Calculated properties

Pt [Fm-3m], S_{i} migration by PBEsol on rescaled r2SCAN geometries (remark: not checked against measurements; run without spin, though r2SCAN would give the crystal moments; the small cell strains the interstitial, raising its energy; the small cell strains the saddle, raising its energy) → classical energy barrier to three-dimensional migration (no ZPE) 0.90 eV, 3D diffusion barrier with r2SCAN zero-point correction 0.88 eV
VSi2 [P6222], S_{i} migration, along the migration path, S displaces a host Si atom and occupies its site by PBEsol on rescaled r2SCAN geometries (remark: not checked against measurements; an unconverged hop may be higher; reaching this path from the most stable site may cost more) → classical energy barrier to three-dimensional migration (no ZPE) 0.73 eV, 3D diffusion barrier with r2SCAN zero-point correction 0.73 eV